{"formula": "interstitial S in the Mo(111) subsurface", "case": "1.9 S/nm², most stable site at a depth of 2.15–4.3 Å", "xc": "rev-vdW-DF2", "remark": "metastable, as a structure with a displaced host atom lies over 1 eV lower", "S z-coordinate relative to the top atoms of the clean slab (positive towards vacuum) [angstrom]": -4.22, "distance from the sulfur atom to its nearest molybdenum neighbor [angstrom]": 2.16, "Bader effective charge of S [e]": -1.10}
{"formula": "interstitial sulfur beneath the stepped Rh(211) surface", "case": "energetically most favourable site up to 2.15 Å into the slab, at 1.4 S atoms per square nanometre", "xc": "rev-vdW-DF2", "remark": "a host atom moved far off its site", "S z-coordinate relative to the top atoms of the clean slab (positive towards vacuum) [angstrom]": -1.17, "distance from the sulfur atom to its nearest rhodium neighbor [angstrom]": 2.10, "Bader effective charge of S [e]": -0.18}
{"formula": "atomic S on the Ru(10-15) stepped surface", "case": "most favorable site, 1.0 S atoms nm⁻²", "xc": "rev-vdW-DF2", "S z-coordinate relative to the top atoms of the clean slab (positive towards vacuum) [angstrom]": 0.45, "distance from the sulfur atom to its nearest ruthenium neighbor [angstrom]": 2.40, "Bader effective charge of S [e]": -0.51}